Simulation summary

| compound | space group | case | functional | remark | result |
|---|---|---|---|---|---|
| wurtzite BeO | P63mc | F–F defect pair (F_O–F_O), charge -2, atom: Be with 2 O at 1.74 to 1.83 Å, 2 Be at 2.05 to 2.20 Å and 1 F at 2.12 Å, 1.2 Å from the defect | PBEsol ΔSCF on r2SCAN geometries | such values missed their lab check, which had only other elements | ΔBE(Be 1s) vs. defect-free bulk -2.62 eV |
| bare (111) surface of cubic bixbyite In2O3 | - | etch step Br2(g) → Br (on 1 O) + Br (on 2 In) (Br2 breaking its Br-Br bond), A_cell = 1.78 nm² | r2SCAN+rVV10 | - | change in zero-point energy from the adsorbed reactant to the transition state -0.01 eV; ZPE correction to the transition-state energy relative to the separated reactants 0.00 eV; zero-point energy term in the adsorption energy of the pre-reaction complex 0.02 eV; ΔZPE of reaction, from isolated reactants to product 0.01 eV |
| gaseous TiOI | - | name: iodooxotitanium | binary-encounter-Bethe (BEB) theory on G0W0 levels//ωB97X-D3(BJ) | not checked against measurements | total electron ionization cross section at 10 eV 0.192 Å²; total electron ionization cross section at 12 eV 1.32 Å²; total electron ionization cross section at 15 eV 3.38 Å²; total electron ionization cross section at 20 eV 5.97 Å²; total electron ionization cross section at 30 eV 9.00 Å²; total electron ionization cross section at 50 eV 10.9 Å² |
| third transition state for Al–P bond cleavage in AlCl2(H2O)-PH2 (AlP cluster model) by HBr in water | - | 3 further explicit waters, etchant at 1 mol/L, its parts already together, a path on which the metal first binds the new group; at this point: Al-P breaks | ωB97M-V/SMD//B3LYP-D4 | - | WBI(Al–P_leaving) 0.18; IAO atomic charge at the Al centre 0.99 e; leaving-phosphorus IAO charge 0.11 e |